Calculations on the band of the O-H stretch of weakly hydrogen-bonded OH bonded to Si (the higher in wavenumber of 2 such; 2 modes per cell) at the reacting site before the step O-H* + Ru(EtCp)(dmpd) → O-Ru(EtCp)* + Hdmpd (dmpd = 2,4-dimethylpentadienyl) on α-cristobalite SiO2(101) with 4.9 single silanols per nm² (1.6 nm² cell) with PBEsol (remark: such values missed their lab check in r2SCAN+rVV10) yield an intensity-weighted harmonic frequency ΣI_iω_i/ΣI_i of 3588 cm-1.